DFT results

formula & case & theory & remark & result \\
\hline
amorphous indium hafnium zinc oxide (In:Hf:Zn = 3:1:2 in atomic ratio) with interstitial hydrogen & structure 4, 145 atoms per cell & DD-PBE0 + transition-state theory with r2SCAN prefactors & a learned potential made the glass; the activation energy is too high, to judge by measurements on In-Ga-Zn oxides & effective activation energy of defect diffusion, charge state +1, 100 to 400 °C 1.17 eV; log D$_{0}$ (base 10, D$_{0}$ in cm²/s) from the Arrhenius relation D = D$_{0}$ exp(-E$_{a}$/kT), q = +1, 100 to 400 °C -2.5 \\
non-crystalline In–Ga–Zn oxide with [In]:[Ga]:[Zn] = 10:1:1 & O atom (bonded to 3 In; 3.07 Å from the defect) at interstitial H (charge -1; as H on metal; nearest metals Zn at 1.9 Å, Ga at 2.0 Å, In at 2.1 Å, In at 3.1 Å and In at 3.1 Å) & LAK on r2SCAN geometries & such values missed their lab check; a learned potential made the glass; usually not the lowest form at this charge & C_Q(¹⁷O) 5.51 MHz \\
amorphous In-Zn oxide (In:Zn = 2:1) & In atom (with a share of the trapped electrons; neighbours O at 2.15, 2.17, 2.19 and 2.33 Å; nearest metal In at 2.78 Å; 1.99 Å from the defect) at an O vacancy holding one H (charge -1; as H on metal; the missing O was bonded to 2 In and 1 Zn; nearest metals In at 1.4 Å, In at 2.0 Å, Zn at 3.1 Å, Zn at 3.2 Å and In at 3.7 Å) & LAK on r2SCAN geometries & such values missed their lab check, which had only other elements; a learned potential made the glass; metals trap two of the electrons, and in HSE06 such forms are almost never as stable as charge +1; includes a lasting rearrangement of the glass & nuclear quadrupole interaction constant C_Q(¹¹⁵In) -317 MHz; EFG tensor asymmetry 0.47 \\
non-crystalline In–Ga–Zn oxide with [In]:[Ga]:[Zn] = 1:2:1 & O atom (neighbours Ga at 1.82 Å (which has 4 O), Zn at 2.03 Å (4 O), In at 2.11 Å (6 O)), pristine structure from quench run 8, 1 eV line broadening, absolute energy scale set by the measured peak of ZnO & r2SCAN with a full core hole & such values missed their lab check; a learned potential made the glass & O K-edge absorption onset at a cross section of 0.25 Mb 531.86 eV; centre of gravity of the oxygen K-edge X-ray absorption spectrum over 528–548 eV 538.38 eV; photon energy of the 1st of 3 absorption maxima at the oxygen K edge 533.6 eV; position of the 2nd of 3 oxygen K-edge absorption peaks 537.6 eV; E$_{peak}$ (O K-edge absorption, peak 3 of 3) 543.2 eV \\